First-principles data

Compound  Symmetry  System  Theory  Result
β-V2N  P-31m  -  PBEsol  density of states within about 0.4 eV of the Fermi level 0.586 states/eV per atom
HfZrS2Te2  P3m1  -  LDA  density of states within about 0.4 eV of the Fermi level 0.231 states/eV per atom
HfTiV$_{2}$O$_{8}$  Pm, #6  O-site Cl (site 6 of 8), x_Cl = 12.5%  LAK  density of states within about 0.4 eV of the Fermi level 0.119 states/eV per atom; spin polarisation near the Fermi level 100 %; net spin moment of the cell 3 μB; largest spin moment on one atom 1.648 μB
YCoGa5  P4/mmm  Fe substituting for Co, 1 in 4  BLYP  density of states within about 0.4 eV of the Fermi level 0.373 states/eV per atom
ordered Ta$_{0.375}$Nb$_{0.625}$N  P3m1, #156  N-site C (site 7 of 8), x_C = 12.5%  PBE  density of states within about 0.4 eV of the Fermi level 0.218 states/eV per atom
PtPBr  P3m1  -  optB88-vdW  density of states within about 0.4 eV of the Fermi level 0.128 states/eV per atom
Ge$_{4}$SnC$_{3}$  P3m1, #156  neutral Ge vacancy (site 4 of 4), 32-atom supercell  GFN1-xTB (tight binding)  density of states within about 0.4 eV of the Fermi level 0.117 states/eV per atom
Nb3Ir  Pm-3n  W substituting for Nb, 1 in 24  rev-vdW-DF2  density of states within about 0.4 eV of the Fermi level 0.779 states/eV per atom